DFT results

Calculations on K$_2$Nb$_3$Cl$_9$ in #12 with HSE06 with spin-orbit coupling yield a calculated E$_{gap}$ of 1.52 eV.
With the study of doping limits (r2SCAN, against HSE06's band edges), we obtain for Ag$_2$CdSiS$_4$ in #31 a depth of the n-type pinning level below the bottom of the conduction band of 0.87 eV, a p-type doping limit relative to the valence band maximum of 0.15 eV and a doping limit (lesser of n-type and p-type) of 0.15 eV.